Simulation summary

According to r2SCAN+rVV10, In2Al4AsP5 [Cm, monoclinic] has a net magnetization of 0.00 μB per atom.